MgVO3 (space group Cmcm), +1.6% biaxial strain in the (100) plane, other dimensions held / DFT (PBEsol) (remark: without LO-TO splitting) / top zone-centre optical mode: 951 cm⁻¹
Br6In2Zr (space group P-3m1, #164) / rVV10 / formation energy from the elements: -1.38 eV per atom
Ba2O6RhV (space group Fm-3m, #225) / DFT (PBEsol) (remark: without LO-TO splitting) / top zone-centre optical mode: 708 cm⁻¹
BiC2Lu4Sn (space group P-6m2, #187) / HSEsol / average volume per atom: 20.4 Å³/atom